Computed values

[r2SCAN meta-GGA] rhombohedral Li3LuY2As4 (R-3m, rhombohedral): bulk modulus K = 70 GPa
[r2SCAN meta-GGA] trigonal PbCdTi2O6 (P-3, trigonal): average volume per atom = 14.2 Å³ per atom
[r²SCAN+rVV10] monoclinic K2MgNi3O8 (C2/m, monoclinic): average volume per atom = 12.4 Å³ per atom
[HSE06 hybrid DFT] monoclinic Cs2PdSbP (P21/m, monoclinic): calculated minimum direct energy gap = 1.62 eV
[r2SCAN meta-GGA] tetragonal MnGeO4 (I41md, tetragonal): bulk modulus K = 254 GPa
[r2SCAN meta-GGA] orthorhombic EuRhAs (Pnma, orthorhombic): formation energy = -0.99 eV/atom
[r²SCAN+U] tetragonal NiCrReO6 (P-421m, tetragonal): average volume per atom = 10.4 Å³ per atom
[r²SCAN+rVV10, under hydrostatic pressure] rhombohedral Ag2Pb3Se4 (R-3m, rhombohedral): bulk modulus K under hydrostatic loading = 59 GPa